Σ3 (111)[1-10] symmetric tilt grain boundary in bcc Mo, pulled along its normal at 0 K with the lateral lattice held, 30-site bicrystal 4.5 Å across at its narrowest with boundaries 14 Å apart, 520 eV cutoff, strain counted from the clean bicrystal's length by r2SCAN → distance between the Mo-Mo neighbours that the load stretches most (at the highest stress) 3.70 Å, radius of the largest void, to the nearest nucleus (at the highest stress) 2.5 Å, largest lateral slip between neighbouring atoms (at the highest stress) 0.3 Å